| Compound | Symmetry | Functional | Result |
|---|---|---|---|
| In₂Sb₂TeS₃Se₂ | Pm | r²SCAN+D3(BJ) | density 5.016 g/cm³; mean distance to the nearest neighbour 2.547 Å; lattice constant a 6.395 Å; lattice constant b 5.627 Å; lattice constant c 7.971 Å; β of the conventional cell 99.38 ° |
| Hf₄CuC₂S | P6̄m2 | PBEsol | density 11.71 g/cm³; mean distance to the nearest neighbour 2.376 Å; lattice constant a 3.287 Å; lattice constant c 12.64 Å; mean distance from the Cu site to its 12 nearest neighbours 3.035 Å |
| In6As2SeS3 | C2 | PBEsol | density 6.282 g/cm³; mean distance to the nearest neighbour 2.773 Å; lattice constant a 6.886 Å; lattice constant b 11.99 Å; lattice constant c 6.874 Å; β of the conventional cell 109.2 ° |
| SrCu₂ | P6/mmm | PBEsol | density 5.594 g/cm³; mean distance to the nearest neighbour 2.688 Å; lattice constant a 4.216 Å; mean distance from the Cu site to its 3 nearest neighbours 2.434 Å |
| BaSr₃In₄N₄ | I4mm | r²SCAN | density 5.850 g/cm³; mean distance to the nearest neighbour 2.249 Å; lattice constant a 5.576 Å; lattice constant c 16.72 Å; mean distance from Sr to its 5 nearest neighbours 2.754 Å; mean distance from Ba to its 5 nearest neighbours 2.764 Å |
| V2Ru | I4/mmm | r²SCAN | density 8.489 g/cm³; mean distance to the nearest neighbour 2.569 Å; lattice constant a 2.965 Å; lattice constant c 9.033 Å; mean distance from the V site to its 14 nearest neighbours 2.750 Å |
| Ga₆N₂Sb₃As | P1 | PBEsol | density 5.940 g/cm³; mean distance to the nearest neighbour 2.180 Å; lattice constant a 6.678 Å; lattice constant b 6.686 Å; lattice constant c 6.752 Å; mean distance from As to its 4 nearest neighbours 2.477 Å |
| Sc₂TiB₆ | P6/mmm | r²SCAN | density 3.916 g/cm³; mean distance to the nearest neighbour 2.004 Å; lattice constant a 5.381 Å; lattice constant c 3.427 Å; mean distance from the Ti site to its 12 nearest neighbours 2.461 Å |